Simulation summary

With an independent-particle absorption spectrum (r2SCAN, shifted to HSE06's gap), we obtain for Ca2S6SnSr3 (No. 1) (gap: HSE06, wavelength: 589, thickness: 500) a calculated absorption onset relative to the band gap of 0.27 eV, an index of refraction n for 589 nm light of 2.54 and an optical birefringence at 589 nm of 0.259.